First-principles data

CdSnO3 [C2/m], -1% biaxial strain in the (010) plane / MACE-MPA-0 (machine-learned potential) / energy relative to the unstrained cell: 1.774 meV/atom / mean in-plane stress, positive in tension: -1.974 GPa
Ge3Si [P3m1], +3.6% shear strain between [1-100] and [0001] / GFN1-xTB (tight binding) / energy relative to the unstrained cell: 2.690 meV/atom / shear stress: 1.005 GPa
ordered Mg0.75Zn0.25O [R3m], (0001) in-plane biaxial strain of +2%, no out-of-plane cell relaxation / PBE / energy relative to the unstrained cell: 8.564 meV/atom / mean in-plane stress, positive in tension: 7.045 GPa
CsCl-type RuSi [Pm-3m], +3.6% shear strain between [001] and [110] / PET-OMat-S (machine-learned potential) / energy relative to the unstrained cell: 4.492 meV/atom / shear stress: 3.186 GPa
19H-carborundum, -0.5% (10-10) biaxial strain / Tersoff (force field) / energy relative to the unstrained cell: 0.916 meV/atom / mean in-plane stress, positive in tension: -2.939 GPa
SiO2 (silicon(IV) oxide) [I4_1/amd], +4.5% (100) biaxial strain / BKS (force field) / energy relative to the unstrained cell: 57.78 meV/atom / mean in-plane stress, positive in tension: 22.41 GPa
ordered PdTe0.5Se0.5S, nanosheet, biaxially strained in plane by +2% / PET-OMat-S (machine-learned potential) / energy relative to the unstrained cell: 7.546 meV/atom / mean in-plane stress, positive in tension: 1.068 N/m
FeGeSi [Cmmm], -3% biaxial strain in the (001) plane / PET-OMat-S (machine-learned potential) / energy relative to the unstrained cell: 26.87 meV/atom / mean in-plane stress, positive in tension: -11.20 GPa
chalcopyrite CuGaSe2 [I-42d], -1.2% biaxial strain in the (001) plane / r²SCAN / energy relative to the unstrained cell: 1.839 meV/atom / mean in-plane stress, positive in tension: -1.073 GPa
ordered CoGe0.25Si0.75 [R3], -1% (0001) biaxial strain / GFN1-xTB (tight binding) / energy relative to the unstrained cell: 1.867 meV/atom / mean in-plane stress, positive in tension: -2.681 GPa
MoSSe [P-6m2], uniaxial [11-20] strain of -1% / MACE-MPA-0+D3(BJ) (machine-learned potential) / energy relative to the unstrained cell: 1.348 meV/atom / uniaxial stress, positive in tension: -2.308 GPa
Cu5Zn8 [I-43m], +1% biaxial strain in the (001) plane, other dimensions held / PET-OMat-S (machine-learned potential) / energy relative to the unstrained cell: 1.832 meV/atom / mean in-plane stress, positive in tension: 2.182 GPa